orthorhombic HfZr3O8 (space group Amm2, #38), +0.75% [010] uniaxial strain by PBE => calculated minimum direct band gap 4.202 eV
trigonal GaAlN2 (space group P3m1, #156), +0.5% biaxial strain parallel to (0001) by GLLB-SC => calculated minimum direct band gap 4.532 eV
zincblende SiGe (space group F-43m, #216) by HSE06@PBE => calculated minimum direct band gap 2.496 eV
In2GaAlN4 (space group Cm), +1% biaxial strain in the (001) plane by WC => calculated minimum direct band gap 0.682 eV